Computed values

| crystal | case | method | remark | result |
|---|---|---|---|---|
| [VOF(OH)2(H2O)]⁻(aq) | distorted trigonal bipyramidal, doublet | B3LYP-D4/C-PCM with no outer waters | - | O–H bond length for the most positively charged H 0.972 Å; ZPE correction 145.7 kJ/mol; coordination number of vanadium 5 |
| Si0.5Ge0.5(100) bearing OH at the Si end and H at the Ge end of each dimer, zigzagging along the dimer row | band of the rock of CH3 bonded to Si (the 3rd highest in wavenumber of 3 such; one mode per cell) at the reacting site after the step O-H* + SiMe3(NMe2) → O-SiMe3* + HNMe2, slab model with a cell area of 1.2 nm² | DFT-PBEsol | not checked against measurements; one random arrangement of the alloy; the product may have lower forms | infrared intensity per cell for polarization perpendicular to the surface 0.0 km/mol |